O vacancy near the amorphous HfO₂/amorphous SiO₂ interface, distance from interface 1 into the amorphous SiO₂: 0.8 Å
functional: HSE06
remark: one site in one model; a nearby site is lower; a lower state of another sort isn't counted; this method missed its lab check
+2/0 CTL referenced to the VBM of amorphous HfO₂: 1.97 eV

interstitial O near the a-HfO₂/a-Al₂O₃ interface, z = 5.1 Å into a-Al₂O₃ (z = 0 at interface 2), nearest bonded atoms 2 O at q = +2 and 3 Al at q = -2
functional: HSE06
remark: one site in one model; a metastable level; the glass itself may hold the carrier; the defect moves or rebonds away from this site; its depth differs with its charge; this method missed its lab check
+1/0 CTL referenced to the VBM of amorphous HfO₂: 0.54 eV
Ec − E(+1/0), amorphous HfO₂: 5.02 eV
+1/0 CTL referenced to the VBM of amorphous Al₂O₃: 0.40 eV
Ec − E(+1/0), amorphous Al₂O₃: 5.03 eV

interstitial H near the interface of HfO2 on Ga-terminated GaAs(001), 0.7 Å into the amorphous HfO2 from interface 2, the lower cation-terminated (001) face of GaAs against HfO2, bonded to 1 O at charge +1, bonded to 1 O at charge -1
functional: HSE06
remark: one site in one model; one charge is only metastable; the H stays a proton, with its electrons on the stack's own atoms; this method missed its lab check
+1/-1 CTL referenced to the VBM of amorphous HfO₂: 3.67 eV
Ec − E(+1/-1), amorphous HfO₂: 1.89 eV

interstitial O near the a-HfO₂/a-InGaZn₄O₇ interface, 0.5 Å into the amorphous InGaZn4O7 from interface 1, bonded to 1 Ga + 1 In + 2 Zn at charge 0, bonded to 1 Ga + 1 In + 2 Zn at charge -2
functional: HSE06
remark: one site in one model; a metastable level; the glass itself may hold the carrier; includes a wider rearrangement of the stack; the defect moves or rebonds away from this site; this method missed its lab check
-1/-2 CTL referenced to the VBM of amorphous HfO₂: 1.34 eV
Ec − E(-1/-2), amorphous HfO₂: 4.21 eV